Simulation summary

Crystal	Functional	Remark	Smallest bond length between O of the adsorbate and Rh of the surface [Å]	Oxygen–oxygen bond length in the adsorbate [Å]
O2 adsorbed on the Rh (211) facet	rev-vdW-DF2	some starts fell apart, so it may be short-lived	1.93	1.38